CrNbI6 (P-31m)
functional: HSE06
calculated E_g: 0.89 eV

Zn3Se2S (Cc)
functional: an optimally tuned hybrid with spin-orbit coupling
calculated E_g: 3.22 eV

RbGdCdSe3 (Cmcm)
functional: HSE06
calculated E_g: 2.97 eV

Gd3FeO6 (Cmc2_1)
functional: r2SCAN+U
calculated E_g: 3.22 eV

Ag8Hf3Sn(PO4)8 (P-1)
functional: r2SCANh
calculated E_g: 4.09 eV

Al2SnO5 (Cmcm)
functional: HSE06
calculated E_g: 5.13 eV

betaII-lithium manganese silicate
functional: HSE06
calculated E_g: 4.88 eV

Zr8N7 (C2/m)
functional: r2SCAN+rVV10
calculated E_g: 0.00 eV

BeGa2S4 (I-42m)
functional: r²SCAN
calculated E_g: 2.77 eV

Fe3NiP2 (Pmc2_1)
functional: r²SCAN
calculated E_g: 0.00 eV

bismuth platinate (Fd-3m)
functional: an optimally tuned hybrid with spin-orbit coupling
calculated E_g: 1.62 eV

Pt3Zr(SO4)4 (P1)
functional: HSE06
calculated E_g: 2.05 eV